A Mg-on-Al substitution neighboring a vacant Al site in 2H-aluminum nitride (spin magnetic moments of 2 and 1 μB in charge states -2 and -3, respectively) was studied in r2SCAN meta-GGA (remark: the pair isn't bound at some charges; such values missed their lab check), where its relaxation energy in charge state -2, from the equilibrium geometry of charge state -3 equals 0.50 eV, its Huang-Rhys parameter for charge state -2, from the relaxed geometry of charge state -3 equals 7.6, its effective phonon energy ħΩ in charge state -2, along the -2/-3 configuration coordinate equals 52 meV, its relaxation energy in charge state -3, from the equilibrium geometry of charge state -2 equals 0.63 eV, its Huang-Rhys parameter for charge state -3, from the relaxed geometry of charge state -2 equals 9.1 and its effective phonon energy ħΩ in charge state -3, along the -2/-3 configuration coordinate equals 59 meV.
Within DD-r2SCAN, C on Si's site next to a vacancy of Si in 4H-SiC (space group P63mc) (on the hexagonal site of Si and the hexagonal site of Si, net spin 1 μB at charge +1 and 0 μB at charge 0) (remark: the same atoms are lower as another defect; may be a broken-symmetry spin state; the spin is unsure; such values missed their lab check) is found to have a relaxation energy in charge state +1, from the equilibrium geometry of charge state 0 of 0.43 eV, a Huang-Rhys parameter for charge state +1, from the relaxed geometry of charge state 0 of 12, an effective phonon energy ħΩ in charge state +1, along the +1/0 configuration coordinate of 31 meV, a relaxation energy in charge state 0, from the equilibrium geometry of charge state +1 of 1.00 eV, a Huang-Rhys parameter for charge state 0, from the relaxed geometry of charge state +1 of 15 and an effective phonon energy ħΩ in charge state 0, along the +1/0 configuration coordinate of 65 meV.
Within DD-r2SCAN, a F-on-O substitution in cubic scandia (space group Ia-3, cubic) (spin magnetic moments of 1 and 0 μB in charge states 0 and -1, respectively) (remark: such values missed their lab check) is found to have a relaxation energy in charge state 0, from the equilibrium geometry of charge state -1 of 1.03 eV, a Huang-Rhys parameter for charge state 0, from the relaxed geometry of charge state -1 of 21, an effective phonon energy ħΩ in charge state 0, along the 0/-1 configuration coordinate of 42 meV, a relaxation energy in charge state -1, from the equilibrium geometry of charge state 0 of 0.91 eV, a Huang-Rhys parameter for charge state -1, from the relaxed geometry of charge state 0 of 18 and an effective phonon energy ħΩ in charge state -1, along the 0/-1 configuration coordinate of 41 meV.
Within DD-r2SCAN, a Nb-on-Hf substitution neighboring the H interstitial in monoclinic hafnia (space group P2_1/c, monoclinic) (total magnetic moment 1 μB for q = +1 and 0 μB for q = 0, metastable configuration at q = +1) (remark: a lower electronic state was found; such values missed their lab check) is found to have a relaxation energy in charge state +1, from the equilibrium geometry of charge state 0 of 2.96 eV and a relaxation energy in charge state 0, from the equilibrium geometry of charge state +1 of 2.55 eV.
As on the Ga site neighboring a vacant Ga site in zinc blende gallium(III) arsenide (spin magnetic moments of 1 and 0 μB in charge states 0 and -1, respectively) was studied in HSE06 hybrid DFT (remark: from an extrapolated curve; such values missed their lab check), where its relaxation energy in charge state 0, from the equilibrium geometry of charge state -1 equals 0.13 eV and its Huang-Rhys parameter for charge state 0, from the relaxed geometry of charge state -1 equals 11.
Within r2SCAN meta-GGA, interstitial H in cubic Y2O3 (space group Ia-3) (net spin 0 μB at charge +1 and 1 μB at charge 0) (remark: one charge is never the lowest (negative U); such values missed their lab check) is found to have a relaxation energy in charge state +1, from the equilibrium geometry of charge state 0 of 1.30 eV, a Huang-Rhys parameter for charge state +1, from the relaxed geometry of charge state 0 of 35, an effective phonon energy ħΩ in charge state +1, along the +1/0 configuration coordinate of 32 meV and an effective phonon energy ħΩ in charge state 0, along the +1/0 configuration coordinate of 32 meV.
An Al-on-Si substitution neighboring a C-on-Si substitution in β-silicon nitride (spin magnetic moments of 1 and 0 μB in charge states -2 and -3, respectively) was studied in r2SCAN meta-GGA (remark: the pair isn't bound at some charges; such values missed their lab check), where its relaxation energy in charge state -2, from the equilibrium geometry of charge state -3 equals 1.88 eV, its Huang-Rhys parameter for charge state -2, from the relaxed geometry of charge state -3 equals 36, its effective phonon energy ħΩ in charge state -2, along the -2/-3 configuration coordinate equals 48 meV, its relaxation energy in charge state -3, from the equilibrium geometry of charge state -2 equals 1.76 eV, its Huang-Rhys parameter for charge state -3, from the relaxed geometry of charge state -2 equals 21 and its effective phonon energy ħΩ in charge state -3, along the -2/-3 configuration coordinate equals 81 meV.
S on O's site next to a vacancy of O in β-Ga2O3 (space group C2/m) (on the O site with 3 Ga neighbours at a mean 1.91 Å and the O site with 4 Ga neighbours at a mean 2.01 Å, net spin 0 μB at charge +2 and 1 μB at charge +1, in a metastable form at charge +1) was studied in DD-r2SCAN (remark: one charge is never the lowest (negative U); from an extrapolated curve; such values missed their lab check), where its relaxation energy in charge state +1, from the equilibrium geometry of charge state +2 equals 0.92 eV and its Huang-Rhys parameter for charge state +1, from the relaxed geometry of charge state +2 equals 28.